First-principles data

HSE06 gives P on Si's site next to interstitial F in 4H-SiC [P63mc] (in its lowest form at each charge) (remark: the pair may not be bound; its two charges lie on unlike sites or axes; not checked against measurements) a (+2/0) charge transition level above the VBM at -1.5% hydrostatic volume change of 0.537 eV, a (+2/0) charge transition level above the VBM at +1.5% hydrostatic volume change of 0.570 eV, a defect level E(+2/0) − Ev, (001) biaxial strain of -2% of 0.622 eV, a defect level E(+2/0) − Ev, (001) biaxial strain of +2% of 0.318 eV, a thermodynamic transition level (+2/0) relative to the valence band maximum, uniaxial stress along [100] giving -1% strain, energetically preferred orientation of 0.511 eV and a thermodynamic transition level (+2/0) relative to the valence band maximum, uniaxial stress along [100] giving +1% strain, energetically preferred orientation of 0.488 eV.